1. Al (aluminium) [Fm-3m], vacancy-mediated Y diffusion, on the Al sublattice, in a pair with one Al vacancy: r2SCAN Y magnetic moment in the lowest-energy configuration 0 Bohr magnetons, ground-state relaxation volume 12.5 Å³, closest Y-Al contact in the lowest-energy structure 2.90 angstrom